Calculated properties

Calculations on Y2Ni2Al (C2/c) with r²SCAN yield an interband part of Im ε(ω) at a photon energy of 3 eV of 11 and an interband part of Im ε(ω) at a photon energy of 5 eV of 5.6.

Calculations on Ba1 Mg1 Pd1 (P4/nmm) with r²SCAN yield an interband part of Im ε(ω) at a photon energy of 3 eV of 7.4 and an interband part of Im ε(ω) at a photon energy of 5 eV of 2.0.

Calculations on Ni1 Te1 (R-3m) with r²SCAN+rVV10 yield an interband part of Im ε(ω) at a photon energy of 0.5 eV of 26, an interband part of Im ε(ω) at a photon energy of 0.75 eV of 45, an interband part of Im ε(ω) at a photon energy of 1 eV of 35, an interband part of Im ε(ω) at a photon energy of 1.25 eV of 25, an interband part of Im ε(ω) at a photon energy of 1.5 eV of 21 and an interband part of Im ε(ω) at a photon energy of 2 eV of 11.

Calculations on Sr3Mn2WO9 (P-3m1) with r²SCAN+U yield an interband part of Im ε(ω) at a photon energy of 3 eV of 0.73 and an interband part of Im ε(ω) at a photon energy of 5 eV of 5.8.

With r²SCAN, we obtain for SrPt3Al5 (Cmcm) an interband part of Im ε(ω) at a photon energy of 3 eV of 8.2 and an interband part of Im ε(ω) at a photon energy of 5 eV of 5.7.

With r²SCAN, we obtain for Cr1 Rh1 V1 (P4/nmm) an interband part of Im ε(ω) at a photon energy of 0.5 eV of 49, an interband part of Im ε(ω) at a photon energy of 0.75 eV of 59, an interband part of Im ε(ω) at a photon energy of 1 eV of 42, an interband part of Im ε(ω) at a photon energy of 1.25 eV of 39, an interband part of Im ε(ω) at a photon energy of 1.5 eV of 37 and an interband part of Im ε(ω) at a photon energy of 2 eV of 36.

With r²SCAN+rVV10, we obtain for Au1 Ba1 Sr1 (I4mm) an interband part of Im ε(ω) at a photon energy of 3 eV of 3.7 and an interband part of Im ε(ω) at a photon energy of 5 eV of 4.0.

Calculations on Ge2 La1 Ni2 Y1 (P-3m1) with r²SCAN yield an interband part of Im ε(ω) at a photon energy of 0.5 eV of 60, an interband part of Im ε(ω) at a photon energy of 0.75 eV of 46, an interband part of Im ε(ω) at a photon energy of 1 eV of 31, an interband part of Im ε(ω) at a photon energy of 1.25 eV of 28, an interband part of Im ε(ω) at a photon energy of 1.5 eV of 18 and an interband part of Im ε(ω) at a photon energy of 2 eV of 9.1.

With r²SCAN, we obtain for Ga2 Ir3 Mg3 (Immm) an interband part of Im ε(ω) at a photon energy of 3 eV of 12 and an interband part of Im ε(ω) at a photon energy of 5 eV of 8.1.

With r²SCAN+U, we obtain for Cu3 O12 Pd4 Sr1 (Im-3) an interband part of Im ε(ω) at a photon energy of 0.5 eV of 1.1, an interband part of Im ε(ω) at a photon energy of 0.75 eV of 4.6, an interband part of Im ε(ω) at a photon energy of 1 eV of 8.1, an interband part of Im ε(ω) at a photon energy of 1.25 eV of 14, an interband part of Im ε(ω) at a photon energy of 1.5 eV of 12 and an interband part of Im ε(ω) at a photon energy of 2 eV of 12.

Calculations on Au5 Bi6 (C2/m) with r²SCAN+rVV10 yield an interband part of Im ε(ω) at a photon energy of 0.5 eV of 153, an interband part of Im ε(ω) at a photon energy of 0.75 eV of 103, an interband part of Im ε(ω) at a photon energy of 1 eV of 63, an interband part of Im ε(ω) at a photon energy of 1.25 eV of 45, an interband part of Im ε(ω) at a photon energy of 1.5 eV of 39 and an interband part of Im ε(ω) at a photon energy of 2 eV of 24.

Calculations on MgFeRh2 (P4/mmm) with r²SCAN yield an interband part of Im ε(ω) at a photon energy of 0.5 eV of 11, an interband part of Im ε(ω) at a photon energy of 0.75 eV of 11, an interband part of Im ε(ω) at a photon energy of 1 eV of 19, an interband part of Im ε(ω) at a photon energy of 1.25 eV of 25, an interband part of Im ε(ω) at a photon energy of 1.5 eV of 31 and an interband part of Im ε(ω) at a photon energy of 2 eV of 25.